GGA-PBE predicts that PtNiSi4 (space group R-3m) has a formation energy per atom of -0.33 eV atom⁻¹.